triclinic Ag2Mo3O12Zn2 in P1, #1; HSE06, of the electrons alone, at long wavelengths; refractive index anisotropy (Δn): 0.056; n: 1.892
rhombohedral N2NaTa in R-3m, #166; HSE06, of the electrons alone, at long wavelengths; refractive index anisotropy (Δn): 0.956; n: 2.641
tetragonal GeMg2P4Sn in I-4, #82; r²SCAN, of the electrons alone, at long wavelengths; refractive index anisotropy (Δn): 0.108; n: 2.876
ilmenite CdTiO3 in R-3; HSE06, of the electrons alone, at long wavelengths; refractive index anisotropy (Δn): 0.140; n: 2.174
orthorhombic CoO3Ra2 in Immm, #71; HSE06, on the structure from r²SCAN+rVV10, of the electrons alone, at long wavelengths; refractive index anisotropy (Δn): 0.030; n: 2.080
MgZrO3 in R3c; HSE06, of the electrons alone, at long wavelengths; refractive index anisotropy (Δn): 0.031; n: 1.952
AgAl3As2Te2 in P-4m2; HSE06, of the electrons alone, at long wavelengths; refractive index anisotropy (Δn): 0.045; n: 2.779
α′H-Ca2O4Si; r²SCAN0, of the electrons alone, at long wavelengths; refractive index anisotropy (Δn): 0.031; n: 1.680 [observed: size of the birefringence 0.012 (γ), refractive index 1.654 (γ, at 589 nm, greatest principal value)]
AlO3Sm perovskite; PBE0, of the electrons alone, at long wavelengths; refractive index anisotropy (Δn): 0.032; n: 1.977
monoclinic GeO5Sc2 in C2/c, #15; r²SCAN, of the electrons alone, at long wavelengths; refractive index anisotropy (Δn): 0.035; n: 1.943
monoclinic LaO4Y in Cm, #8; r²SCAN0, of the electrons alone, at long wavelengths; refractive index anisotropy (Δn): 0.083; n: 1.900
tetragonal Ga4GeSb2Te in I-42m, #121; r²SCAN, of the electrons alone, at long wavelengths; refractive index anisotropy (Δn): 0.026; n: 3.852
monoclinic AuBaO2 in C2/m, #12; r²SCANh, of the electrons alone, at long wavelengths; refractive index anisotropy (Δn): 0.431; n: 2.245
monoclinic CdCu2SSe3Si in Cm, #8; HSE06, of the electrons alone, at long wavelengths; refractive index anisotropy (Δn): 0.051; n: 2.599
orthorhombic Gd2O6W in P212121, #19; HSE06, on the structure from r²SCAN+U, of the electrons alone, at long wavelengths; refractive index anisotropy (Δn): 0.029; n: 2.041
rhombohedral In4S8Sn in R3m, #160; HSEsol, of the electrons alone, at long wavelengths; refractive index anisotropy (Δn): 0.044; n: 2.513
Dy2TeS2 in Immm; HSE06, of the electrons alone, at long wavelengths; refractive index anisotropy (Δn): 0.303; n: 2.424
monoclinic Al2CaO4 in P21/m, #11; r²SCAN, of the electrons alone, at long wavelengths; refractive index anisotropy (Δn): 0.021; n: 1.756 [observed: Al2CaO4 (P21/c): size of the birefringence 0.02 (single crystal, at 589 nm), refractive index 1.643 (at 589 nm, single value)]
monoclinic MgO6V2 in C2/c, #15; r²SCAN+U, of the electrons alone, at long wavelengths; refractive index anisotropy (Δn): 0.255; n: 1.912
trigonal BaO6Sb2 in P-31m, #162; PBE0, of the electrons alone, at long wavelengths; refractive index anisotropy (Δn): 0.125; n: 1.761
orthorhombic FeGe2Mg3O8 in Pmc21, #26; HSE06, on the structure from r²SCAN+U, of the electrons alone, at long wavelengths; refractive index anisotropy (Δn): 0.053; n: 1.764
tetragonal Ag2BeSe4Si in I-4, #82; HSE06, of the electrons alone, at long wavelengths; refractive index anisotropy (Δn): 0.074; n: 2.534
rhombohedral As2BaNi2O8 in R-3, #148; HSE06, on the structure from r²SCAN+U, of the electrons alone, at long wavelengths; refractive index anisotropy (Δn): 0.056; n: 1.826
YCu3Se3 in R-3; r²SCAN, of the electrons alone, at long wavelengths; refractive index anisotropy (Δn): 0.189; n: 3.136